Calculated properties

Mn2WSi (No. 65) by r²SCAN => volume 11.9 Å³/atom
CrMo3W4C8 (No. 38) by r²SCAN => lattice constant a 2.808 Å, lattice constant b 5.784 Å, lattice constant c 19.99 Å
Co2La (No. 227), point defect Rh_Co, 6.25% Rh substitution by GGA-PBEsol (remark: doubtful) => density of states within about 0.4 eV of the Fermi level 1.305 states/eV per atom, spin polarisation near the Fermi level -33.74 %
ordered MgGeSe0.5STe1.5 (No. 8) by GGA-PBEsol => volume 25.6 Å³/atom
NiCo (No. 62), (001) surface, 9.9-Å-thick slab by HSE03 => computed band gap 0.00 eV
Cu2NiPd (No. 166), (11-20) surface, 3.9-Å-thick slab by HSE => density of states within about 0.2 eV of the Fermi level 0.286 states/eV per atom, spin polarisation near the Fermi level 12.27 %, largest spin moment on one atom 0.927 μB
Sn3La3Ca2 (No. 193), point defect V_La^0, 32-atom cell, μ_i = μ_i(pure element) by MACE-MPA-0 (machine-learned potential) => formation energy 2.24 eV
HfCrFeAl (F-43m), neutral Hf vacancy, 32-atom cell by SCAN+rVV10 (remark: doubtful) => net spin moment of the cell 22 μB, largest spin moment on one atom 3.544 μB
ordered Ga0.6Al0.4Sb (No. 5), (100) surface, 14.5-Å-thick slab by rev-vdW-DF2 => ionization energy 4.96 eV
ordered Ga0.6Al0.4P0.2Sb0.8 (No. 160) by GGA-PBEsol => elastic constant C33 114.4 GPa, elastic constant C44 27.91 GPa, Poisson's ratio (Hill average) 0.267, Vickers hardness (empirical estimate) 4.665 GPa, longitudinal speed of sound in a polycrystal 4.506 km/s, transverse speed of sound in a polycrystal 2.540 km/s
MgVO3 (Cmcm), Zn substituting for V, 8.33% Zn by r²SCAN => lattice constant a 5.238 Å, lattice constant b 10.15 Å, lattice constant c 5.218 Å, mean distance from the doped site to its nearest neighbour 1.751 Å, change in volume per atom 0.104 %
Co3CsO6 (No. 12) by r²SCAN => lattice constant a 4.836 Å, lattice constant b 8.374 Å, lattice constant c 7.219 Å
AuAg3Ca2Si2S8 (No. 3) by HSE => computed band gap 2.03 eV
BiSrAsO5 (No. 2), point defect N_O (site 5 of 5), sublattice concentration 1/30 by TPSSh => computed widest gap near the Fermi level 2.503 eV, computed gap between filled and empty levels 1.636 eV, net spin moment of the cell 1 μB, largest spin moment on one atom 0.475 μB
C40 chromium disilicide, point defect Au_Si, sublattice concentration 1/18 by OFR2 => computed gap between filled and empty levels 0.000 eV
NiPt3Fe2 (No. 123), (110) surface, 5.7-Å-thick slab by GGA-PBEsol => work function 5.23 eV